First-principles data

| compound | case | functional | remark | nuclear quadrupole coupling constant C_Q of ⁷¹Ga [MHz] |
|---|---|---|---|---|
| low-density a-InGaZnO$_4$ (ρ = 4.75 g/cm³) | Ga atom (bonded to 5 O at 1.87 to 2.04 Å), defect-free, melt-quenched sample 1 | LAK on r²SCAN geometries | such values missed their lab check; a learned potential made the glass | 6.4 |